At the HSE06 level, N on C's site next to a vacancy of C in C (space group Fd-3m) (charge 0, spin 1/2, about Cs symmetry, nucleus: C with 4 C at 1.54 to 1.56 Å, 2.43 Å from the atom with the most spin, mean of 2 alike) (remark: may be spin-contaminated) shows a smallest-magnitude principal component of the carbon-13 HFC tensor of 27.0 MHz, an intermediate-magnitude principal value of the ¹³C hyperfine tensor of 27.2 MHz, a largest-magnitude principal value of the ¹³C hyperfine tensor of 41.3 MHz and a part of the ¹³C hyperfine constant a<sub>iso</sub> due to core-electron spin polarization of -4.41 MHz.